Calculated properties

TASK predicts that C on Si's site near the interface of nitrided SiO2 on the polar faces of 4H-SiC (0.7 Å into the 4H-SiC from interface 1, the Si face, (0001), of 4H-SiC against nitrided SiO2, at a site bonded to 3 C + 1 N) (remark: one site in one model; one charge is only metastable; the same calculation in HSE06 missed its lab check) has a transition level above valence band of 4H-SiC (+2/+1) of -0.61 eV.